Computed values

## AuLiTe4 [#13]
PET-MAD-S 1.6 (machine-learned potential) results
Hill shear modulus: 9.39 GPa
E_Hill: 24.50 GPa
Poisson's ratio (Voigt–Reuss–Hill average): 0.305
longitudinal acoustic velocity (polycrystalline average): 2.250 km s⁻¹
transverse elastic wave velocity in the polycrystal: 1.192 km s⁻¹
θD^el: 127.8 K

## K6Cl5Br [#65]
PET-OMAD-S (machine-learned potential) results
Hill shear modulus: 10.69 GPa
E_Hill: 27.33 GPa

## BaSrRuTiO6 [#131]
MACE-MPA-0 (machine-learned potential) results
Hill shear modulus: 76.05 GPa
E_Hill: 197.5 GPa
highest phonon frequency at q = 0 for the cell used in the calculation: 708.1 1/cm
ΔE vs. F-43m order: 13.92 meV/atom

## MoGeSi [#107]
PET-OMat-S (machine-learned potential) results
Hill shear modulus: 140.3 GPa
E_Hill: 332.1 GPa
elastic stiffness constant C11: 324.8 GPa
elastic stiffness constant C12: 113.2 GPa
elastic stiffness constant C13: 80.98 GPa
elastic stiffness constant C33: 373.2 GPa

## Ti3CN2 [#12]
GFN1-xTB (tight binding) results
Hill shear modulus: 116.7 GPa
E_Hill: 302.3 GPa
Poisson's ratio (Voigt–Reuss–Hill average): 0.295
longitudinal acoustic velocity (polycrystalline average): 8.633 km s⁻¹
transverse elastic wave velocity in the polycrystal: 4.652 km s⁻¹
θD^el: 732.0 K

## Mg5Hg2SeTe6 [Imm2]
PET-MAD-S 1.6+D3(BJ) (machine-learned potential) results
Hill shear modulus: 13.57 GPa
E_Hill: 36.54 GPa
Poisson's ratio (Voigt–Reuss–Hill average): 0.346
longitudinal acoustic velocity (polycrystalline average): 3.397 km s⁻¹
transverse elastic wave velocity in the polycrystal: 1.648 km s⁻¹
θD^el: 172.9 K

## LiIn3 [Pm-3m]
PBEsol results
Hill shear modulus: 13.26 GPa
E_Hill: 35.88 GPa
elastic stiffness constant C11: 60.25 GPa
elastic stiffness constant C12: 31.09 GPa
elastic stiffness constant C44: 12.44 GPa
Poisson's ratio (Voigt–Reuss–Hill average): 0.353

## Li7TaS6 [#146]
MACE-MPA-0 (machine-learned potential) results
Hill shear modulus: 20.28 GPa
E_Hill: 52.11 GPa
elastic stiffness constant C11: 63.57 GPa
elastic stiffness constant C12: 31.31 GPa
elastic stiffness constant C13: 24.63 GPa
elastic stiffness constant C33: 74.60 GPa

## Li8SnO6 [P63cm]
MACE-MPA-0+D3(BJ) (machine-learned potential) results
Hill shear modulus: 44.95 GPa
E_Hill: 114.1 GPa
elastic stiffness constant C11: 140.4 GPa
elastic stiffness constant C12: 61.98 GPa
elastic stiffness constant C13: 51.60 GPa
elastic stiffness constant C33: 132.7 GPa

## ZrMo3N4 [#187], ordering with P3m1 symmetry, 6% of pairs unlike
PET-MAD-S 1.6 (machine-learned potential) results
Hill shear modulus: 162.8 GPa
E_Hill: 411.2 GPa
highest phonon frequency at q = 0 for the cell used in the calculation: 553.3 1/cm
ΔE vs. P-3m1 order: 8.960 meV/atom
Poisson's ratio (Voigt–Reuss–Hill average): 0.263
longitudinal acoustic velocity (polycrystalline average): 7.700 km s⁻¹

## MnPtNi6 [#225]
PET-OMat-S (machine-learned potential) results
Hill shear modulus: 90.80 GPa
E_Hill: 236.4 GPa
elastic stiffness constant C11: 269.9 GPa
elastic stiffness constant C12: 162.9 GPa
elastic stiffness constant C44: 129.4 GPa
Poisson's ratio (Voigt–Reuss–Hill average): 0.302

## K2BrI [#123]
PBE results
Hill shear modulus: 5.12 GPa
E_Hill: 13.68 GPa
elastic stiffness constant C11: 35.30 GPa
elastic stiffness constant C12: 2.93 GPa
elastic stiffness constant C13: 3.37 GPa

## ideal beta-cristobalite SiO2
PBE results
Hill shear modulus: 53.42 GPa
E_Hill: 142.8 GPa
elastic stiffness constant C11: 183.9 GPa
elastic stiffness constant C12: 126.2 GPa
elastic stiffness constant C44: 80.58 GPa
experiment: SiO2 (amorphous): Young's modulus 73 GPa (bulk); SiO2 (amorphous, fused quartz): shear modulus 31.2 GPa (298 K)

## CuZn3O4 [#8]
SevenNet-l3i5 (machine-learned potential) results
Hill shear modulus: 24.69 GPa
E_Hill: 69.34 GPa
Poisson's ratio (Voigt–Reuss–Hill average): 0.404
longitudinal acoustic velocity (polycrystalline average): 5.305 km s⁻¹
transverse elastic wave velocity in the polycrystal: 2.126 km s⁻¹
θD^el: 310.6 K

## rhombohedral perovskite KNbO3
SevenNet-0+D3(BJ) (machine-learned potential) results
Hill shear modulus: 29.88 GPa
E_Hill: 82.93 GPa
Poisson's ratio (Voigt–Reuss–Hill average): 0.388
longitudinal acoustic velocity (polycrystalline average): 6.032 km s⁻¹
transverse elastic wave velocity in the polycrystal: 2.583 km s⁻¹
θD^el: 366.3 K

## CuSe [#216]
PET-OMat-S (machine-learned potential) results
Hill shear modulus: 8.84 GPa
E_Hill: 25.46 GPa
elastic stiffness constant C11: 76.92 GPa
elastic stiffness constant C12: 68.32 GPa
elastic stiffness constant C44: 14.25 GPa
Poisson's ratio (Voigt–Reuss–Hill average): 0.440